Simulation summary

* CdSn4Se5 (1 1 0) surface in I4/m, 13.2 Å film: HSE06 mean distance to the nearest neighbour 2.723 Å, distance between the film's outermost nuclei 11.45 Å, shortest distance between two atoms 2.637 Å